Simulation summary

* theta-Al2O3 (C2/m), F on O's site next to Hf on Al's site, charge -1, spin 1/2, on the O site with 3 Al at a mean 1.83 Å and the Al site with 6 O at a mean 1.93 Å, about C1 symmetry, nucleus: Al with 5 O at 1.85 to 2.03 Å, 2.86 Å from the atom with the most spin: PBEsol on HSE06 geometries quadrupole coupling eQVzz/h of ²⁷Al -4.10 MHz, net spin on the atom (in its Voronoi cell) 0.140 electrons
* AlN, N self-interstitial neighboring Zr incorporated on the Al sublattice, charge -1, spin 1/2, about C1 symmetry, nucleus: Al with 4 N at 1.78 to 1.92 Å, 1.78 Å from the atom with the most spin: DD-PBE0 on HSE06 geometries (remark: this charge is never the stable one) quadrupole coupling eQVzz/h of ²⁷Al 9.77 MHz, net spin on the atom (in its Voronoi cell) 0.010 electrons